| Crystal | Symmetry | Method | Result |
|---|---|---|---|
| InAlS₃ | P6₁ | HSE06 | computed band gap 3.44 eV |
| Nb₅Ir₇ | Pmm2 | r2SCAN | net moment 0.00 μB per atom |
| Sb₂TeSe₂ | R3m | r2SCAN+rVV10 | energy of formation -0.23 eV per atom |
| Zr₄Co₂In₅ | P2/m | r2SCAN | shear modulus 61 GPa; Young's modulus 151 GPa |